Calculated properties

orthorhombic InAlPSb (Pmm2, No. 25), ε_biax = -3% in the (001) plane, all other strains zero by PBEsol+D3(BJ) -> computed smallest valence-to-conduction band gap at the same k-point 0.396 eV